Calculated properties

crystal  space group  functional  result
η-Ti3N2  R-3m  r2SCAN  room-temperature resistivity 42.1 μΩ cm
triclinic Hg3As2Br2  P-1, No. 2  HSE06+D3  volumetric mass density 6.954 g/cm^3; avg. NN distance rNN 2.508 angstrom; lattice parameter a 4.472 angstrom; lattice parameter b 6.006 angstrom; c-axis lattice parameter 8.556 angstrom; avg. NN distance (Br) 2.548 angstrom